Compound, Case, Functional, Remark, Result
"the aqueous oxidation of the Si-H bond of SiH-H on an edge of a ten-atom cage cut from silicon and capped with H, as on a (100) face (a cluster model of silicon) by H2SO5", "3 further explicit waters, etchant at 1 mol/L, its parts already together, one-step oxidation", ωB97M-V/SMD//B3LYP-D4, "this method missed its lab check; probably too high, as this functional overestimates saddles with a long O-O bond", "electronic energy of the transition state relative to the separated reactants (Si-O forms, H-O forms, Si-H breaks, O-O breaks and H transfer) 96.4 kJ/mol"
oxidative reaction of H2SO5 with the Ge–H bond of GeH(SiH3)2–H (a molecular model of SiGe) in aqueous medium, "microsolvated by 3 additional waters, 1 M etchant with its components preassociated, oxidation in a single step", ωB97M-V/SMD//B3LYP-D4, "this method missed its lab check; probably too high, as this functional overestimates saddles with a long O-O bond", "electronic energy of the transition state relative to the separated reactants (Ge-O forms, H-O forms, Ge-H breaks, O-O breaks and H transfer) 82.9 kJ/mol"